Formula & System & Theory & Result \\
\hline
gaseous GeMe3(NEtMe)⁺ & doublet, cation of: (ethylmethylamino)trimethylgermane & ωB97X-D3(BJ) & Ge-C distance (center to ligand) 1.928 Å; Ge-N distance 1.981 Å; smallest C-Ge-C angle 115 degrees; largest C-Ge-C angle 116 degrees; smallest C-Ge-N angle 102 degrees; largest C-Ge-N angle 105 degrees \\
gaseous GeMe2F2 & name: difluorodimethylgermane & ωB97X-D3(BJ) & Ge-C distance (center to ligand) 1.925 Å; Ge-F distance (center to ligand) 1.741 Å; C-Ge-C angle 121 degrees; C-Ge-F angle 108 degrees; F-Ge-F angle 104 degrees \\
gaseous GeMeCl3 & name: trichloro(methyl)germane & ωB97X-D3(BJ) & Ge-C distance 1.922 Å; Ge-Cl distance (center to ligand) 2.128 Å; C-Ge-Cl angle 112 degrees; Cl-Ge-Cl angle 107 degrees \\
gaseous GeMeI2⁺ & singlet, cation of: diiodo(methyl)germanium & ωB97X-D3(BJ) & Ge-C distance 1.916 Å; Ge-I distance (center to ligand) 2.389 Å; smallest C-Ge-I angle 120 degrees; largest C-Ge-I angle 121 degrees; I-Ge-I angle 118 degrees \\
gaseous GeMe2(NH2)2 & name: diaminodimethylgermane & ωB97X-D3(BJ) & Ge-C distance (center to ligand) 1.940 Å; Ge-N distance (center to ligand) 1.851 Å; C-Ge-C angle 115 degrees; C-Ge-N angle 106 degrees; N-Ge-N angle 116 degrees \\
gaseous GeMe3(OSiMe3) & - & PBE0-D3(BJ) & Ge-C distance (centre to ligand) 1.943 Å; Ge-O distance (centre to ligand) 1.781 Å; intrinsic atomic orbital charge on the central Ge 1.22 e; Bader charge on the central Ge 1.85 e \\
gaseous GeMe3(SiMe3)⁺ & doublet, cation of: trimethyl(trimethylsilyl)germane & ωB97X-D3(BJ) & Ge-C distance (center to ligand) 1.933 Å; Ge-Si distance 2.636 Å; C-Ge-C angle 116 degrees; C-Ge-Si angle 101 degrees \\
gaseous GeMe3(SiH3) & - & PBE0-D3(BJ) & Ge-C distance (centre to ligand) 1.956 Å; Ge-Si distance (centre to ligand) 2.381 Å; intrinsic atomic orbital charge on the central Ge 0.75 e; Bader charge on the central Ge 1.13 e \\
gaseous GeMe(SiH3)⁻ & doublet, anion of: methyl(silyl)germanium & ωB97X-D3(BJ) & Ge-C distance 2.055 Å; Ge-Si distance 2.408 Å; C-Ge-Si angle 92 degrees \\
gaseous Ge(tBu)Cl3 & name: (tert-butyl)trichlorogermane & ωB97X-D3(BJ) & Ge-C distance (center to ligand) 1.948 Å; Ge-Cl distance (center to ligand) 2.134 Å; C-Ge-Cl angle 112 degrees; Cl-Ge-Cl angle 107 degrees \\
gaseous Ge(vinyl)2 & name: divinylgermanium & ωB97X-D3(BJ) & Ge-C distance (center to ligand) 1.965 Å; C-Ge-C angle 98 degrees \\
gaseous Ge(tBu)4 & - & PBE0-D3(BJ) & Ge-C distance (centre to ligand) 2.036 Å; intrinsic atomic orbital charge on the central Ge 0.79 e; Bader charge on the central Ge 1.42 e \\
gaseous GeMe3(GeH3) & - & PBE0-D3(BJ) & Ge-C distance (centre to ligand) 1.954 Å; Ge-Ge distance (centre to ligand) 2.417 Å; intrinsic atomic orbital charge on the central Ge 0.78 e; Bader charge on the central Ge 1.25 e \\
gaseous GeEt & name: ethylgermanium & ωB97X-D3(BJ) & Ge-C distance (center to ligand) 1.987 Å \\
gaseous Ge(CF3)Cl3 & - & PBE0-D3(BJ) & Ge-C distance (centre to ligand) 2.008 Å; Ge-Cl distance (centre to ligand) 2.115 Å; intrinsic atomic orbital charge on the central Ge 0.97 e; Bader charge on the central Ge 1.87 e \\
gaseous Ge(vinyl)3⁻ & singlet, anion of: trivinylgermanium & ωB97X-D3(BJ) & Ge-C distance (center to ligand) 2.010 Å; smallest C-Ge-C angle 95 degrees; largest C-Ge-C angle 97 degrees \\